tetragonal ordered LiRhPtGe0.5Si0.5 (112) (P-4m2) / RPBE / adsorption energy of O by RPBE: -0.11 eV / adsorption energy of CO by RPBE: -1.58 eV / adsorption energy of O less that of CO by RPBE: 1.47 eV